First-principles data

An ordered alloy with beryllium at a site fraction x = 1/8 on the aluminum sublattice of AlN (P6₃mc) (wurtzite phase, neutral Al₇BeN₈ cell with P3m1 symmetry, under uniaxial tensile stress in the [0001] direction) was studied in r²SCAN (remark: the cell distorts with no load, and only one orientation of that was followed), where its longest Al-N distance at maximum stress among pairs that are neighbours in the undeformed lattice equals 2.23 Å and its longest Be-N distance at maximum stress among pairs that are neighbours in the undeformed lattice equals 1.74 Å.

Interstitial Pt in rhombohedral Bi2Se3 (R-3m) was studied in G0W0 from r2SCAN + r2SCAN+rVV10 relaxation energies (remark: a lower state may be missing; spin-orbit coupling matters here, and is left out; less sure for a partly filled d or f shell; not converged with the cell's size; not checked against measurements), where its transition level (2+/0) above Ev equals 0.30 eV.

Within r²SCAN, a single W interstitial in bond-switching amorphous SiO₂ of ordinary density (net charge 0, mean of per-cell minimum-energy sites) (remark: the glass is a bond-switching model) is found to have a net Bader charge of W of 1.30 e and a total magnetic moment of 1 μB.

Within r²SCAN, an interstitial Fe in OSG (SiCOH) (a quarter of bridging linkages CH₂) (net charge -1, mean of per-cell minimum-energy sites) (remark: the glass is a bond-switching model) is found to have a net Bader charge of Fe of 0.51 e and a total magnetic moment of 3 μB.

Within RPBE on r2SCAN+rVV10 geometries, isolated In atom on free-standing monolayer 1H-MoS₂ stretched biaxially by 4%, with two closest-spaced S vacancies on opposite faces (remark: the same calculation in r2SCAN+rVV10 missed its lab check; the saddle is unconfirmed) is found to have an energy at the top of the pass-through barrier, relative to the atom far from the sheet of 0.22 eV and a transition-state energy for passing through the sheet, relative to an adatom on the pristine sheet of 1.50 eV.

Within HSE06 on r2SCAN+rVV10 geometries, polar orthorhombic (Pca21) Hf0.5Zr0.5O2 with Ga on 12.5% of the cation sites and compensating vacancies on 3.12% of the O sites ((111) film at +2% biaxial strain, one quasi-random Hf14Zr14Ga4O62 cell, uniform polarization reversal through the tetragonal structure) (remark: not checked against measurements; the polar phase is strongly distorted; the tetragonal structure is distorted; the reversed state isn't stable) is found to have a barrier to the t-phase of 9.2 meV per formula unit.

Within HSE06 on r2SCAN geometries, an H atom (neighbours Zn at 1.67 Å (which has 3 O), In at 1.87 Å (5 O); nearest O at 2.31 and 2.60 Å) at an O vacancy with one H 4.0 Å away (charge -1; as H on metal; the missing O was bonded to 2 In and 2 Zn; the metals nearest to the vacant site are In at 1.3 Å, In at 1.7 Å, In at 2.8 Å, Zn at 3.8 Å and Ga at 3.8 Å) in amorphous phase of In-Ga-Zn-O with 3:1:2 cation stoichiometry (remark: such values missed their lab check, which had only other elements; a learned potential made the glass; metals trap two of the electrons, and in HSE06 such forms are almost never as stable as charge +1) is found to have a quadrupolar coupling C_Q(²H) of 0.079 MHz and an EFG asymmetry parameter η of 0.16.

Within ωB97M-V//ωB97X-D3(BJ), the gas-phase dissociation Co(CO)2(NO)(py)⁺ → Co(CO)2(NO)⁺ + pyridine (py: pyridine) (remark: not checked against measurements; spin-contaminated) is found to have a dissociation energy at 0 K of 1.95 eV.

Within GGA-PBEsol, the band of the C-H stretch of CH bonded to two C and Ru (the higher in wavenumber of 2 such; 3 modes per cell) at the reacting site after the step aniline → NHPh* + H* (aniline dissociates at a bond to H) on Ru(0001) with no preadsorbed species (cell covering 1.0 square nanometres) (remark: not checked against measurements; the product may have lower forms) is found to have an IR intensity per cell with the field normal to the surface of 0.4 km/mol.

Within RPBE//r2SCAN+rVV10, the reaction GeH3Cl(g) → GeH3* + Cl* (dissociative adsorption; GeH3 goes to the Si rest atom and Cl to the Si adatom) at an adatom and the nearest rest atom (bare Si and bare Si) on clean Si(111)-2×2 with adatoms (1.54 nm² cell) (remark: r2SCAN+rVV10 missed its lab check on barriers) is found to have an activation energy from the adsorbed state of 0.58 eV, a transition-state energy relative to the separated reactants of 0.67 eV, a reverse reaction barrier of 2.48 eV and a maximum uphill energy along the reaction pathway, from any state to any later one of 0.67 eV.

4H-SiC(0001)–H (one H per topmost Si) after I substitution at 6.1 sites per nm² (simulation cell with a 0.98 nm² cross-section parallel to the surface) was studied in RPBE//r2SCAN+rVV10 (remark: on the hexagonally stacked one of this polytype's two terraces; r2SCAN+rVV10 missed its lab check on level shifts), where its change in vacuum level on surface modification, aligned to the potential in the slab interior equals 0.18 eV.

Within HSE, La on Zr's site next to W on Hf's site in HfZrO4 (Pc) (polar orthorhombic phase, Hf and Zr in alternate (001) planes, charge 0, spin 1/2, about C1 symmetry, nucleus: Zr with 7 O at 2.03 to 2.26 Å, 3.46 Å from the atom with the most spin) is found to have a Voronoi spin population of the atom of 0.004 electrons, a s-projected spin magnetization within the atom's PAW sphere of 0.002 electrons and a d-projected spin magnetization within the atom's PAW sphere of 0.003 electrons.

SiH₂I₂* → SiH₂I* + I* on F-precovered, Si-terminated Mo₃Si(110) (14.8 F/nm²) (1.35 nm² of surface per periodic cell) was studied in harmonic transition-state theory on r2SCAN+rVV10//rev-vdW-DF2 (remark: the same calculation in rev-vdW-DF2 missed its lab check on clean surfaces' barriers; the layer has a lower arrangement that the search missed; the surface itself rearranges; counts from the reactant's rearranged layer; the top may be too high, as its layer is in a higher form than the reactant's; may include a further rebuilding of the surface; only an estimate, as no saddle converged), where its log10 of the reactive sticking coefficient at 300 °C, neglecting site blocking by the layer equals -21.5.

Within rev-vdW-DF2, the dissociation of adsorbed Al(CH₃)₃ into adsorbed Al(CH₃)₂ and CH₃ on the Al/Ir-terminated IrAl(110) surface bearing 9.8 F atoms per nm² (1.02 nm² of surface per periodic cell) (remark: this method missed its lab check on clean surfaces' barriers; the surface itself rearranges; an adsorbed state may be short-lived; the layer rearranges into a higher form than its reference, and a lower one may exist; the layer has a lower arrangement that the search missed; the search may have missed a lower arrangement of the layer; may include a further rebuilding of the surface; an earlier saddle may be higher) is found to have a reverse reaction barrier with respect to separately adsorbed products of 0.70 eV.

Within LAK on r2SCAN geometries, an In atom (bonded to 6 O; 3.72 Å from the defect) at an O vacancy holding one H (charge -1; as H on metal; the missing O was bonded to 1 In, 1 Ga and 1 Zn; nearest metals In at 1.7 Å, Ga at 1.8 Å, Ga at 2.7 Å, Ga at 3.1 Å and In at 3.7 Å) in amorphous phase of In-Ga-Zn-O with 3:2:1 cation stoichiometry (remark: such values missed their lab check, which had only other elements; a learned potential made the glass; metals trap two of the electrons, and in HSE06 such forms are almost never as stable as charge +1; includes a lasting rearrangement of the glass) is found to have a ¹¹⁵In nuclear quadrupole coupling constant (C_Q) of 122 MHz.

Within r²SCAN, the Cu interstitial neighboring a C substitutional on O (Cuᵢ–C_O) in α-Al₂O₃ (R-3c) (charge 0, C1 symmetry, local vibrational mode: the highest of 2) (remark: its lab check passed, but had no case like this) is found to have a harmonic vibrational frequency of 967 1/cm and a harmonic frequency with ¹³C substituted for ¹²C at the defect C atom of 938 1/cm.